the cyclo-CH2CHCHCHCHCH adsorption structure on Ru(10-15) was studied in RPBE//rev-vdW-DF2 (remark: the same calculation in rev-vdW-DF2 missed its lab check), where its ΔE_form (ref. CH4(g) and H2(g)) equals 5.87 eV.

Within r2SCAN+rVV10//rev-vdW-DF2, CH3CH2CH2 adsorbed on Al-terminated γ-TiAl(110) (remark: the same calculation in rev-vdW-DF2 missed its lab check; the slab's lower magnetic state isn't used) is found to have a ΔE_form (ref. CH4(g) and H2(g)) of 2.09 eV.

Within r2SCAN+rVV10//rev-vdW-DF2, Mo/N-terminated β-Mo2N(001) with adsorbed Mo(NH)Br (remark: the same calculation in rev-vdW-DF2 missed its lab check) is found to have a formation energy relative to Mo(s), HBr(g), NH3(g) and H2(g) of -1.93 eV.

Within rev-vdW-DF2, SiI2CH2CHCH2 adsorbed on Co/Si-terminated CoSi(100) (remark: this method missed its lab check; a pose with a barely broken bond is lower; some starts fell apart, so it may be short-lived) is found to have a formation energy relative to CH4(g), SiH4(g), HI(g) and H2(g) of -1.50 eV.

one F atom replacing one O atom in amorphous In-Ga-Zn oxide (In:Ga:Zn atomic ratio 2:1:1) (on a threefold O site with In neighbors at 2.02, 2.06 and 2.12 Å in the pristine host, Fermi energy at the conduction band edge, with respect to ½F2 and ½O2) was studied in HSE (remark: a learned potential made the glass; not checked against measurements; one site in one model), where its formation energy in charge state +1 equals -1.47 eV.

near-interfacial H_i defect in an a-SiO2/a-InGaZnO4 stack (depth of 1.9 Å in amorphous InGaZnO4 from interface 2, 1 O neighbor(s) in charge state +1, 1 Zn neighbor(s) in charge state -1, EF = E_VBM of a-InGaZnO4, referenced to molecular H2) was studied in HSE (remark: one site in one model; the H stays a proton, with its electrons on the stack's own atoms; not checked against measurements), where its defect formation energy in charge state 0 equals 1.02 eV.

Within optB88-vdW//rev-vdW-DF2, the cyclo-CH(O)CHCHCHCHCH adsorption structure on Mo(111) (remark: the same calculation in rev-vdW-DF2 missed its lab check) is found to have an energy of formation from H2O(g), CH4(g) and H2(g) of 4.26 eV.

Within optB88-vdW//rev-vdW-DF2, Co(acac) adsorbed on Co(0001) (acac: acetylacetonate) (remark: the same calculation in rev-vdW-DF2 missed its lab check) is found to have a formation energy relative to Co(s), CH4(g), H2O(g) and H2(g) of 4.81 eV.

hydrogen interstitial near the interface between monoclinic ZrO2(001) and amorphous SiO2 (0.9 Å into the amorphous SiO2 from interface 1, bonded to 1 O at charge +1, bonded to 1 Si at charge -1, Fermi level at the VBM of monoclinic ZrO2, against H2 molecules) was studied in HISS (remark: one site in one model; includes a wider rearrangement of the stack; not checked against measurements), where its defect formation energy in charge state -1 equals 5.30 eV.

Within HSE, interstitial hydrogen near the Al2O3/Si(001) heterointerface (1.5 Å into the amorphous Al2O3 from interface 2, the lower (001) face of Si against Al2O3, bonded to 1 O at charge +1, bonded to 1 Si at charge -1, Fermi level at the VBM of Si, against H2 molecules) (remark: one site in one model; not checked against measurements) is found to have a defect formation energy in charge state +1 of -0.59 eV.

Within optB88-vdW//rev-vdW-DF2, CH3N(CH)CH adsorbed on the Ir(111) surface (remark: the same calculation in rev-vdW-DF2 missed its lab check) is found to have an energy of formation from CH4(g), NH3(g) and H2(g) of 2.39 eV.

Within r2SCAN+rVV10//rev-vdW-DF2, TiCp2 adsorbed on Si-terminated C54-TiSi2(111) (remark: the same calculation in rev-vdW-DF2 missed its lab check) is found to have a formation energy referenced to solid Ti and gas-phase CH4 and H2 of 10.32 eV.